Calculated properties

With r2SCAN+rVV10, we obtain for the band of the skeletal bend at N bonded to two C and Si (mixed with the motion of the slab's own bonds; skeletal bend at Si bonded to N and three Si; the lower in wavenumber of 2 such; one mode per cell) at the reacting site after the step Hf(NEtMe)4 → Hf(NEtMe)3* + NEtMe* on Si(100)-p(2×2) (clean, buckled dimers) (in-plane cell area of 1.2 nm²) (remark: not checked against measurements; the product may have lower forms; less sure, as it couples to atoms that were held) an out-of-plane IR intensity per cell of 0.4 km/mol.
Calculations on the band of the bend of NH bonded to two Si (the higher in wavenumber of 2 such; one mode per cell) at the reacting site before the step O-H* + Hf(NMe2)4 → O-Hf(NMe2)3* + HNMe2 on β-Si3N4(0001) with 6.0 OH/nm² and 6.0 NH/nm² (in-plane cell area of 1.5 nm²) with r2SCAN+rVV10 (remark: not checked against measurements) yield an out-of-plane IR intensity per cell of 13 km/mol.